DFT results

According to HSE06+D3(BJ), the W_Hf substitutional defect near the interface of amorphous HfO$_2$ on 1L WS$_2$ (2.3 Å into the amorphous HfO2 from interface 1, at a site bonded to 6 O) (remark: one site in one model; one charge is only metastable; not converged with the cell's size; this method missed its lab check; includes rebonding) has a frozen-geometry +1 → +2 transition level above the valence-band top of monolayer WS$_2$ of 0.56 eV, a lattice relaxation energy following the vertical +1 → +2 transition of 1.85 eV and a mass-weighted structural difference between the equilibrium geometries in charge states +2 and +1 of 33.2 amu^½ Å.